Computed values

tetragonal Ba2PtGa7 (P-4m2, tetragonal) was studied in DFT-r2SCAN, where its nearest-neighbour Ga–Ga distance equals 2.59 angstrom, its nearest-neighbour bond length d(Pt–Ga) equals 2.59 angstrom and its nearest-neighbour bond length d(Ba–Ga) equals 3.46 angstrom.
orthorhombic TiPd5Cu2 (Pbam, orthorhombic) was studied in DFT-r2SCAN, where its nearest-neighbour bond length d(Ti–Pd) equals 2.55 angstrom and its nearest-neighbour bond length d(Pd–Cu) equals 2.63 angstrom.
Within DFT-r2SCAN, rhombohedral Li2CeTeO6 (R-3, rhombohedral) is found to have a nearest-neighbour bond length d(Te–O) of 1.93 angstrom, a nearest-neighbour bond length d(Li–O) of 1.96 angstrom and a nearest-neighbour bond length d(Ce–O) of 2.26 angstrom.
cubic BaCu3Ti4O12 (Im-3, cubic) was studied in DFT-r2SCAN, where its nearest-neighbour bond length d(Cu–O) equals 1.98 angstrom, its nearest-neighbour bond length d(Ti–O) equals 1.99 angstrom and its nearest-neighbour bond length d(Ba–O) equals 2.69 angstrom.
rhombohedral TlScIn2F6 (R-3, rhombohedral) was studied in DFT-r2SCAN, where its nearest-neighbour bond length d(Sc–F) equals 2.02 angstrom, its nearest-neighbour bond length d(In–F) equals 2.50 angstrom and its nearest-neighbour bond length d(Tl–F) equals 2.83 angstrom.
ScCuGa2 (Cmcm) was studied in DFT-r2SCAN, where its nearest-neighbour bond length d(Cu–Ga) equals 2.50 angstrom and its nearest-neighbour bond length d(Sc–Cu) equals 2.79 angstrom.
Within r²SCAN+rVV10, monoclinic C8H12CuN6O8 (P21/c, monoclinic) is found to have a nearest-neighbour bond length d(O–H) of 1.00 angstrom, a nearest-neighbour bond length d(C–H) of 1.08 angstrom, a nearest-neighbour bond length d(O–N) of 1.25 angstrom, a nearest-neighbour bond length d(C–N) of 1.32 angstrom and a nearest-neighbour bond length d(Cu–O) of 1.97 angstrom.
tetragonal FeAlO4 (I41md, tetragonal) was studied in r²SCAN+U, where its nearest-neighbour bond length d(Fe–O) equals 1.80 angstrom and its nearest-neighbour bond length d(Al–O) equals 1.86 angstrom.
Within DFT-r2SCAN, monoclinic La4GeSi (C2/c, monoclinic) is found to have a nearest-neighbour bond length d(La–Si) of 3.13 angstrom and a nearest-neighbour bond length d(La–Ge) of 3.17 angstrom.
orthorhombic ScFeGe3 (Pbcm, orthorhombic) was studied in DFT-r2SCAN, where its nearest-neighbour bond length d(Fe–Ge) equals 2.47 angstrom, its nearest-neighbour Ge–Ge distance equals 2.62 angstrom and its nearest-neighbour bond length d(Sc–Ge) equals 2.84 angstrom.
Within r²SCAN+rVV10, LiCuGa2Te4 (I-4) is found to have a nearest-neighbour bond length d(Cu–Te) of 2.58 angstrom, a nearest-neighbour bond length d(Ga–Te) of 2.63 angstrom and a nearest-neighbour bond length d(Li–Te) of 2.68 angstrom.
Within r²SCAN+rVV10, orthorhombic RbNdHgTe3 (Cmcm, orthorhombic) is found to have a nearest-neighbour bond length d(Hg–Te) of 2.80 angstrom, a nearest-neighbour bond length d(Nd–Te) of 3.19 angstrom and a nearest-neighbour bond length d(Rb–Te) of 3.66 angstrom.
monoclinic TlAg2CdCl8 (P2/m, monoclinic) was studied in r²SCAN+rVV10, where its nearest-neighbour bond length d(Ag–Cl) equals 2.53 angstrom, its nearest-neighbour bond length d(Tl–Cl) equals 2.59 angstrom and its nearest-neighbour bond length d(Cd–Cl) equals 2.62 angstrom.
La6InSe5 (C2/m) was studied in r²SCAN+rVV10, where its nearest-neighbour bond length d(La–Se) equals 3.04 angstrom and its nearest-neighbour bond length d(La–In) equals 3.13 angstrom.
tetragonal Ca2TiIr3Ge4 (P-4m2, tetragonal) was studied in DFT-r2SCAN, where its nearest-neighbour bond length d(Ir–Ge) equals 2.46 angstrom, its nearest-neighbour bond length d(Ti–Ge) equals 2.58 angstrom and its nearest-neighbour bond length d(Ca–Ge) equals 3.13 angstrom.
BaPdZnSn2 (P4/nmm) was studied in DFT-r2SCAN, where its nearest-neighbour bond length d(Pd–Sn) equals 2.72 angstrom, its nearest-neighbour bond length d(Zn–Sn) equals 2.81 angstrom and its nearest-neighbour bond length d(Ba–Sn) equals 3.56 angstrom.
tetragonal Ba2NiN2 (I4/mmm, tetragonal) was studied in DFT-r2SCAN, where its nearest-neighbour bond length d(Ni–N) equals 1.74 angstrom and its nearest-neighbour bond length d(Ba–N) equals 2.80 angstrom.
Within r²SCAN+rVV10, monoclinic Cs2Ag2PaTe4 (C2/m, monoclinic) is found to have a nearest-neighbour bond length d(Ag–Te) of 2.83 angstrom, a nearest-neighbour bond length d(Pa–Te) of 3.09 angstrom and a nearest-neighbour bond length d(Cs–Te) of 3.76 angstrom.
Within DFT-r2SCAN, K4BeO3 (P-1) is found to have a nearest-neighbour bond length d(Be–O) of 1.57 angstrom and a nearest-neighbour bond length d(K–O) of 2.62 angstrom.
triclinic Sb17S27 (P1, triclinic) was studied in r²SCAN+rVV10, where its nearest-neighbour bond length d(Sb–S) equals 2.40 angstrom.
Ru2Si (Pnma) was studied in DFT-r2SCAN, where its nearest-neighbour bond length d(Ru–Si) equals 2.44 angstrom.
Within r²SCAN+U, monoclinic Ba2LaCrO6 (C2/m, monoclinic) is found to have a nearest-neighbour bond length d(Cr–O) of 1.86 angstrom, a nearest-neighbour bond length d(La–O) of 2.34 angstrom and a nearest-neighbour bond length d(Ba–O) of 2.82 angstrom.
Within DFT-r2SCAN, orthorhombic Sr2MnInS5 (Cmc21, orthorhombic) is found to have a nearest-neighbour bond length d(In–S) of 2.40 angstrom, a nearest-neighbour bond length d(Mn–S) of 2.46 angstrom and a nearest-neighbour bond length d(Sr–S) of 2.91 angstrom.
LiTl2GaF6 (Fm-3m) was studied in DFT-r2SCAN, where its nearest-neighbour bond length d(Ga–F) equals 1.92 angstrom, its nearest-neighbour bond length d(Li–F) equals 2.19 angstrom and its nearest-neighbour bond length d(Tl–F) equals 2.90 angstrom.
Within DFT-r2SCAN, tetragonal Hf2Co2PdAl5 (P4/mbm, tetragonal) is found to have a nearest-neighbour bond length d(Co–Al) of 2.42 angstrom, a nearest-neighbour bond length d(Hf–Co) of 2.59 angstrom and a nearest-neighbour bond length d(Pd–Al) of 2.75 angstrom.
orthorhombic ZnSi2P3 (Imm2, orthorhombic) was studied in DFT-r2SCAN, where its nearest-neighbour bond length d(Si–P) equals 2.26 angstrom and its nearest-neighbour bond length d(Zn–P) equals 2.37 angstrom.
Mg3AgAu (Pm-3m) was studied in DFT-r2SCAN, where its nearest-neighbour bond length d(Mg–Au) equals 2.80 angstrom, its nearest-neighbour bond length d(Mg–Ag) equals 2.91 angstrom and its nearest-neighbour Mg–Mg distance equals 3.01 angstrom.
Within DFT-r2SCAN, Ti2NiRh5 (Pbam) is found to have a nearest-neighbour bond length d(Ni–Rh) of 2.61 angstrom and a nearest-neighbour bond length d(Ti–Rh) of 2.63 angstrom.
Within DFT-r2SCAN, Sc3Pd4Al (I4/mmm) is found to have a nearest-neighbour bond length d(Pd–Al) of 2.77 angstrom and a nearest-neighbour bond length d(Sc–Pd) of 2.77 angstrom.
Within DFT-r2SCAN, triclinic Pt2Ag4Au3 (P-1, triclinic) is found to have a nearest-neighbour Pt–Pt distance of 2.82 angstrom, a nearest-neighbour Ag–Ag distance of 2.84 angstrom, a nearest-neighbour bond length d(Ag–Au) of 2.85 angstrom and a nearest-neighbour bond length d(Pt–Au) of 2.86 angstrom.
Within r²SCAN+U+rVV10, RbAgCrBr6 (P312) is found to have a nearest-neighbour bond length d(Cr–Br) of 2.51 angstrom, a nearest-neighbour bond length d(Ag–Br) of 2.73 angstrom and a nearest-neighbour bond length d(Rb–Br) of 3.36 angstrom.
Within DFT-r2SCAN, CrB-type ThRh is found to have a nearest-neighbour bond length d(Th–Rh) of 2.86 angstrom.